Computed values

r2SCAN meta-GGA predicts that RbNaMgBr2Cl2 (Pmc2_1, no. 26) has a ΔE_f of -2.0 eV atom⁻¹.
HSE06 hybrid DFT predicts that ordered Rb0.75K0.25BaTiNbO6 (R3m, no. 160) has a theoretical E_gap of 3.9 eV.
r2SCAN meta-GGA predicts that CuAsSe (Pnma, no. 62) has a mass per unit volume of 5.62 g/cm^3, an atomization energy per atom of 3.27 eV atom⁻¹ and a Fermi-level density of states of 0.09 per eV per atom. Measurements on CuAsSe (Pbcn) find a density of 5.5 g/cm³ (single crystal, measured density).
r2SCAN meta-GGA gives BSO4F (R3) a mass per unit volume of 2.41 g/cm^3, a ΔE vs. competing phases of -4 meV atom⁻¹ and an atomization energy per atom of 4.92 eV atom⁻¹.
r2SCAN meta-GGA predicts that Cs3SbF6 (P2_1, no. 4) has a net spin moment of 0.0 Bohr magnetons per atom.
r2SCAN+rVV10 predicts that Si2TeS (Cc) has a net spin moment of 0.0 Bohr magnetons per atom.
r2SCAN+rVV10 gives MgNb2O4 (Pnnm, no. 58) a net spin moment of 0.0 Bohr magnetons per atom.
DFT (PBEsol) predicts that Ta4Si2C5 (R-3m, no. 166) has a V/N of 11 Å3/atom.